Simulation summary

[WC] Pb2SeTe in Pmn21, (100) surface, 11.4 Å film (remark: doubtful: it includes the strain energy of another functional's geometry): γ_surf = 0.40 J m-2
[PET-OMAD-S (machine-learned potential)] GaB₄P₄Sb in I4̄, no. 82: elastic stiffness coefficient c44 = 112.7 GPa, ν (Hill average) = 0.206, empirically estimated Vickers hardness = 14.43 GPa, longitudinal sound velocity v_l (polycrystalline) = 7.805 km s⁻¹, polycrystalline transverse sound velocity = 4.749 km s⁻¹, Debye temperature from elastic wave velocities = 647.2 K
[HSE12s] Co₂ZrY(110) surface in P4/mmm, no. 123, 6.8 Å slab (remark: doubtful): highest spin magnetic moment among all atomic sites = 1.822 μ_B
[r2SCAN] orthorhombic WP₂, sodium on the tungsten site, 1 out of 12: energy of substitution = 2.86 eV
[HSE06] HfFe2Ni3 in Imm2: calculated E_gap = 0.00 eV
[LDA] Ni₂NpSi₂ in I4/mmm, no. 139, neutral nickel monovacancy, supercell size: 40 atoms: D(E) averaged from about 0.4 eV below to about 0.4 eV above E_F = 1.748 states/eV per atom, total magnetic moment per cell = 0.001 μ_B, highest spin magnetic moment among all atomic sites = 3.143 μ_B
[HSE06] WCr, (001) film, about 13 Å thick ({110} on the underlying cubic axes), with V for the outermost Cr: calculated E_gap = 0.00 eV
[PBEsol] Sc₆Te₃S₂ in C2, no. 5: calculated E_gap = 0.00 eV
[PBEsol] BiAu₄Pd₄(110) surface in I4/mmm, no. 139, 12.3 Å slab: work function φ = 5.19 eV
[LDA] YScCSe in P63mc, neutral Se vacancy, 32-atom cell: D(E) averaged from about 0.4 eV below to about 0.4 eV above E_F = 0.272 states/eV per atom
[PBEsol] Ni3Fe5 in Cmmm: ν (Hill average) = 0.307, longitudinal sound velocity v_l (polycrystalline) = 5.560 km s⁻¹, polycrystalline transverse sound velocity = 2.932 km s⁻¹, Debye temperature from elastic wave velocities = 440.8 K
[r2SCAN+SOC] CuBaSi(112̄0) surface in P6̄m2, no. 187, 10.3 Å slab: γ_surf = 0.78 J m-2